First-principles data

* CsNaPdH2 in I4mm: DFT (LDA) (remark: doubtful: the gap is so narrow that the bands may be inverted) reciprocal of the direction-averaged inverse hole effective mass 0.564 m₀
* Ta5Nb3 in P4/mmm: DFT-PBEsol bulk modulus B_0 198 GPa
* BeHgZnS3 in Imm2, +0.75% equibiaxial strain in (100): DFT-PBEsol lowest zone-center optical phonon frequency (negative if imaginary) 38.52 1/cm
* BeO in P63/m: SCAN (remark: doubtful: it includes the strain energy of another functional's geometry) formation energy per atom -3.01 eV/atom [experimental value: BeO (bromellite, P63mc): formation enthalpy -609.4 kJ/mol, or -3.158 eV/atom (298.15 K)]
* Pd2PtAu in P4/mmm: DFT-PBEsol Debye temperature (elastic) 240.6 K
* Na4AgI5 in Immm: DFT-r2SCAN theoretical E_g^dir 3.104 eV
* BaPtInSn2 in Imm2: SG4 lowest zone-center optical phonon frequency (negative if imaginary) 50.43 1/cm
* Ni2Cu2Ge in P-3m1: SevenNet-0 (machine-learned potential) formation energy per atom -0.04 eV/atom